[PET-MAD-S 1.6 (machine-learned potential)] orthorhombic GaPt2La [Pnma], aluminum on the platinum site (5-fold site), 1 in 16: substitution energy = 1.1 eV